When the band of the Si-O stretch of OH bonded to Si (mixed with the bend of OH bonded to Si; motion of the slab's own bonds; 4 modes per cell) at the reacting site before the step O-H* + SiH2I2 → O-SiH2I* + HI on α-cristobalite SiO2(101) with 4.9 single silanols per nm² (1.6 nm² cell) is calculated with rev-vdW-DF2, the average bond length for the stretching mode is 1.644 Å.
When the band of the N-H stretch of weakly hydrogen-bonded NH bonded to two Si (9 modes per cell) on β-phase Si3N4 (0001) surface with areal densities of 6.0 NH2/nm² and 6.0 NH/nm² (1.5 nm² cell) is calculated with rev-vdW-DF2, the average bond length for the stretching mode is 1.032 Å.
We ran r²SCAN+rVV10 on the band of the symmetric Si-H stretch of SiH2 bonded to Cl and Si (one mode per cell) at the reacting site after the step SiH2Cl2(g) → SiH2Cl* + Cl* (at an adatom and the nearest rest atom (bare Si and bare Si)) on clean Si(111)-2×2 with adatoms (1.5 nm² cell) (remark: the product may have lower forms) and found that its average bond length for the stretching mode is 1.483 Å and its k∥ (Cartesian, interatomic, along the bond) is 16.8 eV/Å².
We ran rev-vdW-DF2 on the band of the S-C stretch of CH2 bonded to C and S (mixed with the skeletal bend at CH2 bonded to C and S; one mode per cell) at the reacting site after the step EtSH → SEt* + H* (EtSH dissociates at a bond to H) on clean Co(0001) (0.8 nm² cell) (remark: the product may have lower forms) and found that its average bond length for the stretching mode is 1.860 Å.
When the band of the Si-O stretch of O bonded to Si and two Zr (mixed with the skeletal bend at Si bonded to three C and O; one mode per cell) at the reacting site after the step O-H* + SiMe3(NMe2) → O-SiMe3* + HNMe2 on hydroxylated (-111)-oriented monoclinic ZrO2 surface with 4.5 × 10¹⁴ bridging OH/cm² (1.3 nm² cell) is calculated with GGA-PBEsol (remark: the product may have lower forms), the average bond length for the stretching mode is 1.670 Å.
We ran r²SCAN+rVV10 on the band of the Al-N stretch of NH2 bonded to Al (mixed with the motion of the slab's own bonds; the lower in wavenumber of 2 such; 2 modes per cell) at the reacting site before the step N-H* + MoO2Cl2 → N-MoO2Cl* + HCl on (10-10) surface of AlN with one NH2 group bonded to each outermost aluminum and one hydrogen atom to each outermost nitrogen (0.9 nm² cell) and found that its average bond length for the stretching mode is 1.829 Å, its k∥ (Cartesian, interatomic, along the bond) is 15.4 eV/Å² and its portion of the band attributable to the stated motion is 67 %.
When the band of the O-H stretch of weakly hydrogen-bonded OH bonded to two Al (mixed with the O-H stretch of hydrogen-bonded OH bonded to two Al; one mode per cell) at the reacting site before the step O-H* + O-MoF5* → (O)2MoF4* + HF (earlier: MoF6 binds at O-H and loses F as HF) on hydroxyl-covered (0001) face of alpha-Al2O3 with 15.3 bridged OH groups/nm² (1.4 nm² cell) is calculated with rev-vdW-DF2, the average bond length for the stretching mode is 0.973 Å.
When the band of the symmetric N-C stretch of CH3 bonded to N (mixed with the rock of CH3 bonded to N; one mode per cell) at the reacting site before the step NMe2* + H* → HNMe2 (earlier: HNMe2 dissociates at a bond to H) on clean Ru(0001) (1.0 nm² cell) is calculated with rev-vdW-DF2, the average bond length for the stretching mode is 1.468 Å.
When the band of the Ge-H stretch of GeH bonded to three Ge (2 modes per cell) at the reacting site after the step AsH3(g) → AsH2* + H* (at two bonded surface atoms (bare Ge and bare Ge)) on otherwise H-passivated (110) surface of Ge (1.4 nm² cell) is calculated with GGA-PBEsol (remark: the product may have lower forms), the average bond length for the stretching mode is 1.553 Å.
We ran GGA-PBEsol on the band of the antisymmetric Hf-O stretch of O bonded to C and two Hf (mixed with the skeletal bend at Hf bonded to seven O; one mode per cell) at the reacting site after the step O-H* + Hf(OMe)4 → O-Hf(OMe)3* + MeOH on hydroxylated monoclinic HfO2(-111), with 2.3 terminal OH and 2.3 bridging OH per nm² (1.3 nm² cell) (remark: the product may have lower forms) and found that its average bond length for the stretching mode is 2.061 Å.
We ran rev-vdW-DF2 on the band of the symmetric Ge-H stretch of GeH3 bonded to Si (one mode per cell) at the reacting site after the step GeH4(g) → GeH3* + H* (at the two atoms of one dimer (bare Si and bare Si)) on clean Si0.75Ge0.25(001)-2×1 (2.4 nm² cell) (remark: the product may have lower forms) and found that its average bond length for the stretching mode is 1.546 Å.
We ran rev-vdW-DF2 on the band of the Ga-O stretch of OH bonded to Ga (mixed with the torsion of OH bonded to Ga; motion of the slab's own bonds; 10 modes per cell) on GaN(0001) with OH and H2O coadsorbed in a 3:1 ratio and occupying all top-layer Ga sites (1.0 nm² cell) (remark: the slab has an unscreened polarization field) and found that its average bond length for the stretching mode is 1.864 Å.
We ran GGA-PBEsol on the band of the O-H stretch of weakly hydrogen-bonded OH bonded to Hf and three Mg (2 modes per cell) at the reacting site after the step O-H* + HfCl4 → O-HfCl3* + HCl on hydroxylated MgO(111), with 13.1 bridging OH per nm² (0.9 nm² cell) (remark: the product may have lower forms) and found that its average bond length for the stretching mode is 0.981 Å.